1. an O vacancy near the interface of amorphous Al2O3 on ZnO(11-20), 0.6 Å into the ZnO from interface 2, at a site bonded to 1 Al + 3 Zn: HISS (remark: one site in one model; shallow levels aren't counted) stable charge with the Fermi level at the VBM of ZnO 2 e, stable charge with the Fermi level at the CBM of ZnO 0.00 e